Calculated properties

Crystal & Symmetry & System & Method & Remark & Result \\
\hline
reaction Co(CO)* → Co* + CO* on Si-terminated CoSi$_2$(111) precovered with 16.1 Si per nm² & - & periodic surface cell of 1.12 square nanometres & RPBE//rev-vdW-DF2 & the saddle has no imaginary mode on a rigid slab; the top lies below the separated reactants or products & change in transition-state energy from the clean surface, with both energies relative to the gas 0.96 eV \\
amorphous In-Ga oxide (In:Ga = 2:1) & - & O atom (bonded to 2 In and 2 Ga; 2.17 Å from the defect) at an O vacancy (charge +2; the missing O was bonded to 1 In and 2 Ga; nearest metals Ga at 2.1 Å, Ga at 2.2 Å, In at 2.3 Å, Ga at 3.2 Å and In at 3.5 Å) & LAK on r2SCAN geometries & such values missed their lab check; a learned potential made the glass & ¹⁷O NMR quadrupolar coupling parameter C_Q -2.18 MHz \\
reconstructed clean monoclinic HfO$_2$(001) after replacing O with S at a density of 11.4 per nm² & - & recoil ejection of HfS from the surface, kick along the outward surface normal applied to HfS as a unit, bridging ligands included, 2 Hf-O, 4 Hf-S and 2 S-Hf surface bonds, Hf 1.36 Å beneath the topmost atom, 1.06 nm² supercell, T = 0 K & HSE06 on r2SCAN geometries & not checked against measurements & frozen-geometry removal energy E$_{rem}$ of neutral HfS 15.75 eV \\
6-layer stack of BN in Ab Bc Ca Bc Ca Bc stacking & - & stacking sequence read from the bottom up, capital letters denote anions & optB86b-vdW & not checked against measurements & vdW gap d$_{vdW}$ between layers 1 and 2 from the bottom (atomic plane to atomic plane) 3.259 Å; vdW gap d$_{vdW}$ between layers 2 and 3 from the bottom (atomic plane to atomic plane) 3.249 Å; vdW gap d$_{vdW}$ between layers 3 and 4 from the bottom (atomic plane to atomic plane) 3.246 Å; vdW gap d$_{vdW}$ between layers 4 and 5 from the bottom (atomic plane to atomic plane) 3.246 Å; vdW gap d$_{vdW}$ between layers 5 and 6 from the bottom (atomic plane to atomic plane) 3.258 Å \\
amorphous indium gallium zinc oxide with an atomic ratio of In:Ga:Zn = 3:1:1 & - & O atom (bonded to 3 In and 1 Zn; to 3 In without the defect; 3.39 Å from the defect) at interstitial H (charge +1; as a hydroxyl; nearest metals In at 2.6 Å, Ga at 2.7 Å, In at 2.7 Å, In at 2.8 Å and In at 2.8 Å) & HSE06 on r2SCAN geometries & such values missed their lab check; a learned potential made the glass & ¹⁷O NMR quadrupolar coupling parameter C_Q -2.97 MHz \\
bare InAs(110) & - & band of the torsion of CH3 bonded to N (mixed with the In-N stretch of N bonded to two C and In; skeletal bend at N bonded to two C and In; one mode per cell) at the reacting site after the step SiMe3(NMe2) → SiMe3* + NMe2*, 1.6 nm² cell & DFT-PBEsol & not checked against measurements; the product may have lower forms; rough, from few k-points & in-plane IR intensity per cell (x + y) 6.5 km/mol \\
reaction of HF with WO$_2$(OH)–OWO$_2$OH (model compound for WO$_3$) that cleaves the W–O linkage in aqueous solution & - & no extra explicit waters, [etchant] = 1 mol/L, route where the incoming group first coordinates the metal & ωB97M-V/SMD//B3LYP-D4 & this method missed its lab check; the change with temperature is unreliable; the metal has fewer neighbors than in many solids, so may react far more easily than its film; the metal may hold too few waters; ωB97M-V's barriers on metals are below measured ones; forms with a further bridge, which can be much lower, were left out & effective activation Gibbs energy at 80 °C (maximum rise above the lowest preceding minimum, reactants included) 43.4 kJ mol⁻¹; log10 of the reaction rate per bond in 1/s from the Eyring equation at 80 °C with 1 M etchant 6.5 \\
pristine Cu(111) & - & O atom (in C10H14CuO4; bonded to C and Cu; one of 2 alike) of the adsorbed product of the step Cu(acac)2 → Cu(acac)* + acac*, adsorbate coverage of 1.14 per nm² & r2SCAN+rVV10 & the product may have lower forms & r(O-C) 1.25 Å; r(O-Cu) 2.06 Å; height above the topmost non-hydrogen atom of the adsorbate-free surface 2.8 Å \\
interstitial H near the interface of nitrided SiO2 on Si(110) & - & 0.5 Å from interface 1 in a-SiO$_2$, bonded to 1 N for q = +1 and to 1 Si for q = -1 & DFT-HSE06 & one site in one model; one charge is only metastable; this method missed its lab check; includes rebonding & ΔQ (+1/-1) 5.2 amu^½ Å \\
gas-phase reaction CrBr → Cr + Br & - & - & CCSD(T)//PBE0-D3(BJ) & the program warned about an electronic state & DH_298 (bond dissociation enthalpy) 324.5 kJ mol⁻¹ \\
MgO & Fm$\bar{3}$m, No. 225 & nearest-neighbor B$_{\mathrm{Mg}}$–Na$_{\mathrm{Mg}}$ pair, charge +1, spin 1/2, about C1 symmetry, nucleus: Mg with 6 O at 2.05 to 2.15 Å, 2.15 Å from the atom with the most spin & DFT-HSE06 & the isotropic part lacks core polarization & smallest-magnitude principal value of the ²⁵Mg hyperfine tensor 1.43 MHz; ²⁵Mg principal hyperfine coupling constant of intermediate magnitude 2.22 MHz; largest-magnitude principal value of the ²⁵Mg hyperfine tensor 2.24 MHz \\
CuAl2 & I4/mcm & free-standing 0.8 nm thick (100) film, 8 atomic layers, both faces Al-terminated and cut 1.09 Å above the next Al layer, with 3.5 Cl atoms/nm² adsorbed in an ordered layer on the top face, 300 K, current along [010] & DFT-r2SCAN & not checked against measurements & ballistic conductance normalised to width 8.16 G₀/nm; area-normalized ballistic conductance 0.791 ×10¹⁵ S/m²; ratio of ballistic conductance per cross-sectional area to that of the bulk 0.852; σ/σ$_{bulk}$ (same constant τ) 0.707; ballistic conductance ratio G/G$_{clean}$ (same crystallographic direction) 1.06 \\
Cl adsorbed on clean Co(0001), coverage 1.6 nm⁻² & - & removal of one surface atom as Co(g), in-plane supercell area: 0.63 nm2 & rev-vdW-DF2//r2SCAN+rVV10 & not checked against measurements; an upper bound & lowest removal energy found among the sites, with any ligands supplied by the surface 6.31 eV \\
TiB$_2$ & P6/mmm, No. 191 & (0001) facet, AlB$_2$ structure type, 16.1 Å relaxed slab, surface cell 1×1, cleavage spacing 1.61 Å, Ti/B terminated faces, at the B-terminated surface the outermost B atom & DFT-r2SCAN & r2SCAN probably overstates the clean faces' magnetism & z − z$_{bulk}$ (z along the outward surface normal) -0.06 Å; displacement parallel to the surface from the ideal bulk site 0.00 Å; net Bader charge -0.42 e; closest B–B separation 1.746 Å; site-resolved magnetic moment 0.00 μB \\
thermal MoSi$_2$ ALD on the Si termination of hexagonal MoSi$_2$(10$\bar{1}$1) with MoCl$_4$ in the first half-cycle and Si$_3$H$_8$ in the second & - & doses: 10 Pa for 2 s then 100 Pa for 10 s, with 5 s purges & a mean-field microkinetic model on rev-vdW-DF2 (worse than guessing on published processes) & this model missed its lab check; some by-products' volatility is assumed; saturation is unsure, as dense layers rebuild the surface; no growth of MoSi2; that may be false, as this functional puts deposition too far uphill & net number of Mo atoms deposited per unit area per cycle at 100 °C 0.00 atoms/nm²; net number of Si atoms deposited per unit area per cycle at 100 °C 0.00 atoms/nm² \\
HfO$_2$ on Si(110) with an interfacial SiO$_2$ layer & - & O atom (bonded to 4 Hf at 2.03 to 2.77 Å; 2.6 Å from the defect's centre; 1.1 Å into the amorphous HfO2 from the SiO2/HfO2 interface nearest the channel's upper face) at an O vacancy (charge 0; 1.5 Å into the amorphous HfO2 from the SiO2/HfO2 interface nearest the channel's upper face) in a stack & r2SCAN ΔSCF on HSE06 geometries & atoms' shifts narrowly missed their lab check; one small model of the interface; includes this model's interface dipole & O 1s core-level shift relative to the mean binding energy inside the defect-free amorphous SiO$_2$ on the channel's upper face -1.27 eV \\
Ru at the coincidence interface of Mo(110) with Ta-terminated WC-type TaN(0001) & - & one solute atom per 1.05 nm², matched at 15:14 surface cells, rotated by 0.4°, TaN strained by 1.4% and -0.7% & DFT-r2SCAN & this method missed its lab check; an idealized interface, with no sites tried inside the TaN; the host has moments that may be an artifact & Rice-Wang change in work of separation per solute atom, solute on the TaN fracture surface (negative if embrittling) -0.43 eV; change in Griffith work of interfacial separation due to the solute, per unit area, solute on the TaN free surface after cleavage -0.07 J m⁻² \\
CuAl & C2/m & H at a vacancy of Cu near Cu on Al's site, replacing one 4i Al atom whose nearest neighbor is Cu at 2.43 Å, cell with β = 125° & DFT-PBEsol & not checked against measurements & formation energy above that of the most favorable H site, at the Cu-rich extreme where the formation energy of a native defect falls to zero 0.56 eV; formation energy above that of the most favorable H site, at the Al-rich extreme where the formation energy of a native defect falls to zero 1.19 eV; ΔE$_f$ relative to the most stable H site (midpoint chemical potentials) 0.80 eV \\
a-In-Zn-O (cation ratio In:Zn = 2:1) & - & In atom (with a share of the trapped electrons; neighbours O at 2.19, 2.22, 2.26 and 2.27 Å; nearest metal In at 2.85 Å; 2.15 Å from the defect) at an O vacancy (charge 0; the missing O was bonded to 3 In and 1 Zn; nearest metals In at 2.0 Å, In at 2.1 Å, In at 2.5 Å, Zn at 2.8 Å and In at 3.0 Å) & LAK ΔSCF on r2SCAN geometries & not checked against measurements; a learned potential made the glass; it may ionize in a larger cell & ΔBE(In 3d) relative to the In mean in the defect-free film -0.27 eV \\
Si(100)(2×1) with two H atoms per dimer (one on each Si) & - & etch step (*Si)2(*SiH)SiBr + Br2(g) → (*Si)2SiBr2 + *SiHBr (Br2 breaking the Si-Si dimer bond), lateral cell size: 1.18 nm² & HSE06-D3(BJ)//r2SCAN+rVV10 with a ωB97M-V cluster correction & not checked against measurements; the molecule's second half may instead land elsewhere or escape & product energy minus the sum of the isolated reactant energies -2.61 eV \\
bare a-Al$_2$O$_3$ & - & ligand transfer O* + CF4 → O-CF3* + F*, which hands F to a top Al atom (originally bonded to 3 O), in-plane supercell area: 1.11 nm2 & RPBE//r2SCAN+rVV10 & not checked against measurements; one patch of a glass that a learned potential made & adsorption energy before reaction (negative if bound) 0.10 eV; reaction energy with the separated reactants as the zero of energy -1.69 eV \\
substrate-free (100) film of beta-Ga$_2$O$_3$ (C2/m) made up of 6 cationic layers & - & p(2×1), bare surfaces, 1 Sc_Ga per 35 Å² cell in the top cation layer, hkl on a = 12.2, b = 3.0, c = 5.8 Å & LDA on r2SCAN+rVV10 geometries & the same calculation in r2SCAN+rVV10 missed its lab check & energy of segregation from the centre of the film (negative if favourable) -0.207 eV per Sc \\
interstitial C near the polar-face SiO$_2$/4H-SiC interfaces, model 3 & - & 1.5 Å into the 4H-SiC from interface 1, the Si face, (0001), of 4H-SiC against SiO$_2$, bonded to 2 C + 1 Si at charge +2, bonded to 1 C + 3 Si at charge -2 & DFT-HSE06 & one site in one model; its depth differs with its charge; this method missed its lab check & C$\bar{1}$3 isotropic hyperfine constant (A$_{iso}$) on the maximum-spin atom, charge state -1 101.9 MHz \\
gas-phase oxidative addition Rh(MeCp) + CH3OH → RhH(CH3O)(MeCp) & - & - & transition-state theory with Eckart tunneling on PW6B95-D3(BJ)//ωB97X-D3(BJ) & the same calculation in ωB97M-V missed its lab check on rates; needs a change of spin, so may be far slower; another path, which needs no crossing of spins, may set the rate; may be far slower at low pressure & log10 of the HPL rate coefficient (cm³ molecule⁻¹ s⁻¹) on the singlet PES at 100 °C -16.5; log10 of the HPL rate coefficient (cm³ molecule⁻¹ s⁻¹) on the singlet PES at 200 °C -16.3; log10 of the HPL rate coefficient (cm³ molecule⁻¹ s⁻¹) on the singlet PES at 300 °C -16.1; log10 of the HPL rate coefficient (cm³ molecule⁻¹ s⁻¹) on the singlet PES at 400 °C -16.0 \\